* Nb2Ru (I4/mmm): BEEF-vdW (remark: doubtful) ρλ along the c-axis 9.780 10⁻¹⁶ Ω m²
* tetragonal Ca2RuN2 (I4/mmm): GGA-PBEsol ρλ along the c-axis 15.52 10⁻¹⁶ Ω m²